Compound & Symmetry & System & Functional & Valence band maximum below the vacuum level [eV] \\
\hline
(110) Ga$_2$GeTe surface & I$\bar{4}$2d, No. 122 & slab thickness = 4.2 Å & GGA-PBEsol & 5.02 \\
barium cadmium bismuth fluoride BaCdBiF & - & (100) film, ~9 Å thick, indexed on the ordered crystal's axes, outermost Bi replaced by Sb & HLE16 & 3.68 \\
Sc2S3 & Fddd & (001) surface, 21.8 Å film & r2SCAN meta-GGA & 5.73 \\
(100) Al$_4$PAs$_2$Sb surface & I$\bar{4}$2m, No. 121 & slab thickness = 8.6 Å & HSE06 hybrid DFT & 5.16 \\
arsenic(III) oxide & - & sheet & HSE12 & 7.06 \\
(11$\bar{2}$0) Ga$_3$Al$_2$P$_2$Sb$_3$ surface & R3m, No. 160 & slab thickness = 6.2 Å & GGA-PBEsol & 5.02 \\
(010) yttrium sesquiselenide surface & C2/c, No. 15 & slab thickness = 18.0 Å & HSE06 hybrid DFT & 5.92 \\
K2AgAuS2 & C2/m & (100) surface, 12.1 Å film & optB86b-vdW & 4.04 \\